First-principles data

compound	functional	result	expt.
P42/nmc ZrO2(001) on F-43m AlP(100)	r²SCAN+rVV10 with HSE06 band edges	VBO (ZrO2 − AlP) -3.26 eV; CBO (ZrO2 − AlP) 0.170 eV	-
Fm-3m KCl(100) on R-3m Ca2PI(10-14)	r²SCAN+rVV10 with HSE06 band edges	VBO (KCl − Ca2PI) -4.20 eV; CBO (KCl − Ca2PI) 0.0716 eV	-
tetragonal CuGaS2(110)/monoclinic Cu2GeS3(010) interface	r²SCAN+rVV10 with HSE06 band edges	VBO (CuGaS2 − Cu2GeS3) -0.603 eV; CBO (CuGaS2 − Cu2GeS3) 0.350 eV	-
trigonal La2O3(01-11)/trigonal Ac2O3(01-11) interface	r²SCAN+rVV10 with HSE06 band edges	VBO (La2O3 − Ac2O3) -0.172 eV; CBO (La2O3 − Ac2O3) 0.221 eV	-
Pnma PbCl2(001) on R-3m KLuS2(0001)	r²SCAN+rVV10 with HSE06 band edges	VBO (PbCl2 − KLuS2) -1.83 eV; CBO (PbCl2 − KLuS2) -0.857 eV	-
fluorite CaF2(110)/rhombohedral LaAlO3(10-14) interface	r²SCAN+rVV10 with HSE06 band edges	VBO (CaF2 − LaAlO3) -2.84 eV; CBO (CaF2 − LaAlO3) 1.40 eV	-
Fm-3m CaF2(111) on P63/mmc WSe2(0001)	r²SCAN+rVV10 with HSE06 band edges	VBO (CaF2 − WSe2) -4.45 eV; CBO (CaF2 − WSe2) 3.62 eV	-
palmierite-type Sr3V2O8(01-15)/palmierite-type Ba3V2O8(01-15) interface, fit 2	r²SCAN+rVV10 with HSE06 band edges	VBO (Sr3V2O8 − Ba3V2O8) 0.0828 eV; CBO (Sr3V2O8 − Ba3V2O8) -0.0265 eV	-
Fm-3m BaTe(100) on Pca21 ZrO2(100)	r²SCAN+rVV10 with HSE06 band edges	VBO (BaTe − ZrO2) 3.11 eV; CBO (BaTe − ZrO2) -0.348 eV	-
cubic NaBr(100)/orthorhombic BaGeO3(001) interface	r²SCAN+rVV10 with HSE06 band edges	VBO (NaBr − BaGeO3) 0.553 eV; CBO (NaBr − BaGeO3) 0.385 eV	-
zircon-type CaCrO4(100)/tetragonal LuVO4(100) interface	r²SCAN+rVV10 with HSE06 band edges	VBO (CaCrO4 − LuVO4) -0.544 eV; CBO (CaCrO4 − LuVO4) -1.41 eV	-
cubic LaAlO3(110)/rhombohedral BiAlO3(11-20) interface	r²SCAN+rVV10 with HSE06 band edges	VBO (LaAlO3 − BiAlO3) -0.195 eV; CBO (LaAlO3 − BiAlO3) 0.993 eV	-
cubic LiBr(100)/orthorhombic Zn2SnO4(001) [spinel (100)] interface	r²SCAN+rVV10 with HSE06 band edges	VBO (LiBr − Zn2SnO4) 0.281 eV; CBO (LiBr − Zn2SnO4) 3.60 eV	-
cubic BaF2(111)/trigonal Ge2Sb2Te5(0001) interface	r²SCAN+rVV10 with HSE06 band edges	VBO (BaF2 − Ge2Sb2Te5) -4.72 eV; CBO (BaF2 − Ge2Sb2Te5) 3.78 eV	-
tetragonal SnO2(110)/cubic CdSe(110) interface	r²SCAN+rVV10 with HSE06 band edges	VBO (SnO2 − CdSe) -2.17 eV; CBO (SnO2 − CdSe) -0.711 eV	-
cubic NaF(100)/rock-salt CdO(100) interface	r²SCAN+rVV10 with HSE06 band edges	VBO (NaF − CdO) -3.60 eV; CBO (NaF − CdO) 4.36 eV	-
Pnma BeAl2O4(010) on Fd-3m Ge(100)	r²SCAN+rVV10 with HSE06 band edges	VBO (BeAl2O4 − Ge) -4.80 eV; CBO (BeAl2O4 − Ge) 2.93 eV	-
cubic BaO(100)/cubic KMnF3(100) interface	r²SCAN+rVV10 with HSE06 band edges	VBO (BaO − KMnF3) 0.701 eV; CBO (BaO − KMnF3) -1.15 eV	-
cubic NaCl(100)/double perovskite Ca3WO6(001) interface	r²SCAN+rVV10 with HSE06 band edges	VBO (NaCl − Ca3WO6) -0.901 eV; CBO (NaCl − Ca3WO6) 1.17 eV	-
cubic NaCl(100)/tetragonal Rb2HgO2(001) interface	r²SCAN+rVV10 with HSE06 band edges	VBO (NaCl − Rb2HgO2) -2.73 eV; CBO (NaCl − Rb2HgO2) 0.559 eV	-
Fm-3m K2S(110) on P63/mmc Mg3BN3(10-10)	r²SCAN+rVV10 with HSE06 band edges	VBO (K2S − Mg3BN3) -0.615 eV; CBO (K2S − Mg3BN3) 0.162 eV	-
rhombohedral BaSnF6(01-12)/cubic Si(100) interface, fit 3	r²SCAN+rVV10 with HSE06 band edges	VBO (BaSnF6 − Si) -6.65 eV; CBO (BaSnF6 − Si) -0.0174 eV	-
cubic Li2S(111)/cubic CdS(111)B interface, fit 3	r²SCAN+rVV10 with HSE06 band edges	VBO (Li2S − CdS) -0.644 eV; CBO (Li2S − CdS) 1.57 eV	-
I41/a SrWO4(001) on I-42m Cu2ZnGeS4(001)	r²SCAN+rVV10 with HSE06 band edges	VBO (SrWO4 − Cu2ZnGeS4) -3.61 eV; CBO (SrWO4 − Cu2ZnGeS4) 0.674 eV	-
antifluorite Mg2Si(111)/cubic Si(111) interface	r²SCAN+rVV10 with HSE06 band edges	VBO (Mg2Si − Si) 0.118 eV; CBO (Mg2Si − Si) -0.460 eV	Mg2Si on Si: Schottky barrier for electrons = 0.52 eV (n-type, annealed contact)
cubic BaO(100)/hexagonal CuAlO2(10-10) interface	r²SCAN+rVV10 with HSE06 band edges	VBO (BaO − CuAlO2) 0.699 eV; CBO (BaO − CuAlO2) 0.422 eV	-
cubic ZnGa2O4(100)/cubic Si(100) interface	r²SCAN+rVV10 with HSE06 band edges	VBO (ZnGa2O4 − Si) -3.35 eV; CBO (ZnGa2O4 − Si) -0.0455 eV	-
Pm-3m KMgF3(100) on I4/mmm BaO2(001), fit 2	r²SCAN+rVV10 with HSE06 band edges	VBO (KMgF3 − BaO2) -3.56 eV; CBO (KMgF3 − BaO2) 2.38 eV	-
cubic BaF2(111)/hexagonal MoS2(0001) interface	r²SCAN+rVV10 with HSE06 band edges	VBO (BaF2 − MoS2) -3.43 eV; CBO (BaF2 − MoS2) 3.96 eV	-
R-3c LaAlO3(11-20) on F-43m InP(110)	r²SCAN+rVV10 with HSE06 band edges	VBO (LaAlO3 − InP) -2.61 eV; CBO (LaAlO3 − InP) 1.25 eV	-
hexagonal WSe2(0001)/tetragonal MgH2(100) interface, fit 2	r²SCAN+rVV10 with HSE06 band edges	VBO (WSe2 − MgH2) 1.75 eV; CBO (WSe2 − MgH2) -1.71 eV	-
post-perovskite CaPtO3(110)/cubic Y2O3(110) interface	r²SCAN+rVV10 with HSE06 band edges	VBO (CaPtO3 − Y2O3) 1.10 eV; CBO (CaPtO3 − Y2O3) -1.47 eV	-